First-principles data

PBE predicts that YReFe11 (Imm2) has a volume of 12.9 Å³ per atom.

MACE-MPA-0 (machine-learned potential) predicts that PtCu (Cmmm, #65) has a volume of 14.2 Å³ per atom.